Computed values

We ran DFT (r2SCAN) on a neutral Pd-on-Zn antisite defect (12-fold site) in Pd₂AuZn₆ in P-62m (27-atom cell) and found that its avg. 1NN radial relaxation around the defect (+ outward, − inward) is -0.013 Å and its max. displacement of host atoms is 0.173 Å.
When a neutral Se-on-Sn antisite defect in YSnSe₂O in P4/nmm (30-atom cell) is calculated with r²SCAN+D3(BJ), the avg. 1NN radial relaxation around the defect (+ outward, − inward) is -0.019 Å and the max. displacement of host atoms is 0.155 Å.
We ran DFT (PBEsol) on a neutral missing O atom (site 3 of 8) in SrUSe₂O₈ in P-1 (24-atom cell) and found that its avg. 1NN radial relaxation around the defect (+ outward, − inward) is -0.172 Å and its max. displacement of host atoms is 0.373 Å.
We ran r²SCAN+D3(BJ) on a neutral missing S atom (site 5 of 8) in Hf₂ZrNbS₈ in Pm (24-atom cell) and found that its avg. 1NN radial relaxation around the defect (+ outward, − inward) is 0.059 Å and its max. displacement of host atoms is 0.094 Å.
We ran DFT (r2SCAN) on a neutral Al-on-Ga antisite (site 1 of 2) in ZnGa3Al12 in P4/mmm (32-atom cell) and found that its avg. 1NN radial relaxation around the defect (+ outward, − inward) is -0.007 Å and its max. displacement of host atoms is 0.011 Å.
When a neutral Se-on-In antisite (next to 1 Se and 5 Te) in In4Ga3Te6Se in P-1 (28-atom cell) is calculated with DFT (r2SCAN), the avg. 1NN radial relaxation around the defect (+ outward, − inward) is 0.075 Å and the max. displacement of host atoms is 0.178 Å.
We ran DFT (PBEsol) on a neutral Au vacancy (next to 1 Ag and 6 Ba) in Ba6PdAu2Ag in R3 (30-atom cell) and found that its avg. 1NN radial relaxation around the defect (+ outward, − inward) is 0.078 Å and its max. displacement of host atoms is 0.360 Å.
When a neutral missing Nb atom in NbPd₆Sn in P4/mmm (32-atom cell) is calculated with DFT (r2SCAN), the avg. 1NN radial relaxation around the defect (+ outward, − inward) is 0.020 Å and the max. displacement of host atoms is 0.072 Å.
We ran DFT (r2SCAN) on a neutral missing Mg atom (next to 12 Co and 4 Mg) in Mg₃HfCo₈ in P3m1 (36-atom cell) and found that its avg. 1NN radial relaxation around the defect (+ outward, − inward) is -0.026 Å and its max. displacement of host atoms is 0.231 Å.
When a neutral missing In atom (site 4 of 5) in In₅Ga₂As₂Sb₅ in R3m (42-atom cell) is calculated with DFT (r2SCAN), the avg. 1NN radial relaxation around the defect (+ outward, − inward) is -0.421 Å and the max. displacement of host atoms is 0.448 Å.
We ran DFT (r2SCAN) on a neutral missing P atom (site 3 of 4) in InGa₆P₇ in P1 (28-atom cell) and found that its avg. 1NN radial relaxation around the defect (+ outward, − inward) is -0.145 Å and its max. displacement of host atoms is 0.528 Å.
We ran DFT (PBEsol) on a neutral missing Pt atom in platinum dibismuthide (PtBi₂) in P-3m1 (27-atom cell) and found that its avg. 1NN radial relaxation around the defect (+ outward, − inward) is 0.146 Å and its max. displacement of host atoms is 0.175 Å.
When a neutral missing Co atom (site 3 of 3) in Y₂FeCo₃Si₄ in P-4m2 (40-atom cell) is calculated with DFT (r2SCAN), the avg. 1NN radial relaxation around the defect (+ outward, − inward) is -0.161 Å and the max. displacement of host atoms is 0.179 Å.
We ran DFT (r2SCAN) on a neutral missing Pd atom (site 3 of 4) in Pd₃Bi in Pmma (32-atom cell) and found that its avg. 1NN radial relaxation around the defect (+ outward, − inward) is -0.029 Å and its max. displacement of host atoms is 0.087 Å.
When a neutral O vacancy (3-fold site) in Ca2FeIrO6 in C2/m (40-atom cell) is calculated with DFT (r2SCAN) (remark: not the ground state; doubtful), the avg. 1NN radial relaxation around the defect (+ outward, − inward) is 0.045 Å and the max. displacement of host atoms is 0.192 Å.
We ran r²SCAN+D3(BJ) on a neutral missing Se atom (site 2 of 5) in Hf₄SnSe₁₀ in C2/m (30-atom cell) and found that its avg. 1NN radial relaxation around the defect (+ outward, − inward) is 0.367 Å and its max. displacement of host atoms is 0.529 Å.